Calculated properties

compound; symmetry; system; theory; remark; result
polar Pca2₁ phase of Hf0.5Zr0.5O2 with 6.25 cat.% Si; -; (111) film at -1% biaxial strain, one quasi-random Hf15Zr15Si2O64 cell, uniform polarization reversal through the tetragonal structure; HSE06 on r²SCAN+rVV10 geometries; the tetragonal structure is distorted; calculated bandgap (at the transition state) 5.59 eV
gas-phase dissociative ionization e⁻ + SnMe(OH)2 → Sn(OH)2 + CH3⁺ + 2 e⁻; -; -; PBE0-D3(BJ)//ωB97X-D3(BJ); not checked against measurements; thermodynamic threshold energy at 0 K 10.82 eV
V_OH defect (one H inside an O vacancy) in a-In-Ga-Zn-O with In:Ga:Zn = 5:1:6; -; mean over 3 sites with 1 In + 1 Ga + 1 Zn around the site, Fermi level at the conduction band minimum, against ½O2 and ½H2; HSE06; "a learned potential made the glass; not checked against measurements"; defect formation energy, q = +1 2.38 eV
GaN(10-10) (clean surface); -; etch step COF2(g) → COF (on 1 Ga and 1 N) + F (on 1 Ga) (COF2 breaking its C-F bond), 0.99 nm² cell; r²SCAN+rVV10; "not checked against measurements; a barrierless path may exist; the path starts from an adduct; the saddle covers only a later part of the step"; "E_act (adsorbed reactants → TS) 0.41 eV; saddle-point energy relative to the separated-reactant asymptote -1.81 eV"
an O vacancy near the interface of amorphous Al2O3 on bixbyite In2O3(001); -; 1.9 Å into the amorphous Al2O3 from interface 1; HSE06; "one site in one model; shallow levels aren't counted; includes a wider rearrangement of the stack; a lower structure may be missing"; thermodynamically stable charge state for all Fermi levels in the gap of bixbyite In2O3 2 e
Mo(110), with half a layer of O in threefold hollows (2×1); -; intact adsorbed PH3, coverage 0.89 per nm²; r²SCAN on r²SCAN+rVV10 geometries; -; work function with the adsorbate present 4.50 eV
Ge; -; Pd in an interstitial position; r²SCAN; -; Bader charge on Pd for defect charge state q = 0 -0.34 e
chlorine incorporated in place of oxygen in an amorphous In-Zn-O network (In-to-Zn ratio of 1 to 2); -; at an O site originally bonded to Zn at 1.96 Å, Zn at 2.03 Å, In at 2.06 Å, In at 2.46 Å, Fermi level at the conduction band minimum, against ½Cl2 and ½O2; HISS; "a learned potential made the glass; not checked against measurements; one site in one model; the ion has left its site, so it's more like an interstitial near a neutral vacancy"; defect formation energy, q = -1 1.72 eV
HfSiO4; I41/amd; interstitial H next to interstitial H, charge -1, spin 1/2, about C2 symmetry, nucleus: O with 1 Si at 1.64 Å and 2 Hf at 2.12 to 2.31 Å, 1.98 Å from the atom with the most spin, mean of 2 alike; HSE06; "this charge is never the stable one; the sign means little, as η is near 1"; "¹⁷O quadrupole coupling constant -2.87 MHz; asymmetry parameter η 0.92"
pristine (100) surface of TiN; -; "reaction WCl5 → WCl4* + Cl* at a full inhibitor layer of acetylacetone (enol) (bound by Hacac → C5H7O2* + ½ H2; 3.4 per nm²), 1.78 nm² cell"; optB88-vdW//r²SCAN+rVV10; not checked against measurements; "ΔE‡ relative to the separated reactants 0.07 eV; increase in TS energy caused by the inhibitor, relative to the uninhibited surface, each at its best site 4.54 eV; energy change of reaction from isolated reactants to adsorbed products -0.75 eV"
pristine monoclinic ZrO2(-111); -; F atom (bonded to 2 Zr of the surface) of reacted ClF3 (split into ClF (on O and Zr) and 2 × F (on Zr)), coverage 0.75 per nm²; r²SCAN ΔSCF on r²SCAN+rVV10 geometries; "not checked against measurements; other products may be lower"; "F 1s core-electron binding energy (CEBE) shift referenced to the mean CEBE of the inequivalent F atoms attached to Cl in an isolated ClF3 molecule -3.54 eV; initial-state part of the F 1s shift (relative to F bonded to Cl in gaseous ClF3, the mean over its unlike such atoms) -2.20 eV; final-state (screening) part of the F 1s shift (relative to F bonded to Cl in gaseous ClF3, the mean over its unlike such atoms) -1.34 eV"
clean Ru(0001) vs. amorphous HfO2 with 6.7 OH/nm²; -; "initial uptake of tetrakis(tert-butoxo)hafnium after the inhibitor 3-hexyne (100 Pa; a full layer wherever it stays), precursor at 10 Pa"; transition-state theory on rev-vdW-DF2//r²SCAN+rVV10 (no better than guessing on published processes); "this method missed its lab check on sticking probabilities; first steps on ideal surfaces, not a film's selectivity; one patch of a glass that a learned potential made; this approach missed its lab check on selectivity; uptake on Ru(0001) is rough"; "log10[uptake rate on Ru(0001) / uptake rate on HfO2] at 150 °C -27.9; log10[uptake rate on Ru(0001) / uptake rate on HfO2] at 250 °C -24.4; log10[uptake rate on Ru(0001) / uptake rate on HfO2] at 350 °C -21.7"
TiO2:Ga (rutile, 2 Ga_Ti + 1 V_O in 8 f.u.); -; lowest arrangement found, stress-free, space group P1; HSE06 on r²SCAN+rVV10 geometries; not checked against measurements; calculated bandgap 3.69 eV
pristine Cu(100) surface; -; etch step NF3(g) → F (on 2 Cu) + NF2 (on 3 Cu) (NF3 breaking its N-F bond), 1.01 nm² cell; transition-state theory on r²SCAN+rVV10; not checked against measurements; "log10 of the pseudo-first-order rate constant in s⁻¹ per free site, from the gas at 1 Torr and 25 °C 4.4; log10 of the pseudo-first-order rate constant in s⁻¹ per free site, from the gas at 1 Torr and 250 °C 3.6; log10 of the pseudo-first-order rate constant in s⁻¹ per free site, from the gas at 1 Torr and 600 °C 3.5; log10 of the first-order rate constant in s⁻¹ for reaction of the adsorbed reactant at 25 °C 10.8; log10 of the first-order rate constant in s⁻¹ for reaction of the adsorbed reactant at 250 °C 11.7; log10 of the first-order rate constant in s⁻¹ for reaction of the adsorbed reactant at 600 °C 12.2"
gaseous TiClBr3; -; name: tribromochlorotitanium; ωB97M-V//ωB97X-D3(BJ); -; vertical ionisation energy (VIE) 10.73 eV
amorphous SiO2 with 4.1 OH per nm²; -; "HfCl4 adsorbed on a full inhibitor layer of HCOOH (bound by HCOOH + OH* → CHO2* + H2O; 4.1 per nm²), 1.45 nm² cell"; transition-state theory on r²SCAN+rVV10; "not checked against measurements; one patch of a glass that a learned potential made; the slab has a lower form; with estimated vibrations"; "Arrhenius parameter Ea of molecular desorption at 250 °C 1.30 eV; log10 of the pre-exponential factor for molecular desorption in s⁻¹ at 250 °C 18.0; log10[k_des,mol (s⁻¹)] at 150 °C 2.5; log10[k_des,mol (s⁻¹)] at 250 °C 5.5; log10[k_des,mol (s⁻¹)] at 350 °C 7.5"